Calculated properties

compound, symmetry, system, method, remark, result
Al₂PdMg, Cmcm, pair: Al Mg, "PET-MAD scaled to r2SCAN, in a cluster expansion on structures that the potential relaxed and DFT didn't", -, "disordering temperature by a learned potential's cluster expansion, scaled to DFT 3489 K; share of antisites at 1000 K by a learned potential's cluster expansion, scaled to DFT 0.6 %; ordering energy by a learned potential's cluster expansion, scaled to DFT 141 meV per atom"
Ru₆Ti₅Sb₃, R3m, pair: Sb Ti, "PET-MAD scaled to r2SCAN, in a cluster expansion on structures that the potential relaxed and DFT didn't", or higher, "disordering temperature by a learned potential's cluster expansion, scaled to DFT 4000 K; temperature of full disorder by a learned potential's cluster expansion, scaled to DFT 4000 K"
Al₂NiLi, Fm-3m, pair: Li Ni, "PET-OMATPES scaled to r2SCAN, in a cluster expansion on structures that the potential relaxed and DFT didn't", -, "disordering temperature by a learned potential's cluster expansion, scaled to DFT 3322 K; temperature of full disorder by a learned potential's cluster expansion, scaled to DFT 3624 K; share of antisites at 1000 K by a learned potential's cluster expansion, scaled to DFT 0.0 %; ordering energy by a learned potential's cluster expansion, scaled to DFT 90 meV per atom"
CsRuIrAs2, I-4m2, pair: Ir Ru, "PET-MAD scaled to r2SCAN, in a cluster expansion on structures that the potential relaxed and DFT didn't", -, "disordering temperature by a learned potential's cluster expansion, scaled to DFT 230 K; temperature of full disorder by a learned potential's cluster expansion, scaled to DFT 251 K; share of antisites at 1000 K by a learned potential's cluster expansion, scaled to DFT 50 %; ordering energy by a learned potential's cluster expansion, scaled to DFT 9 meV per atom"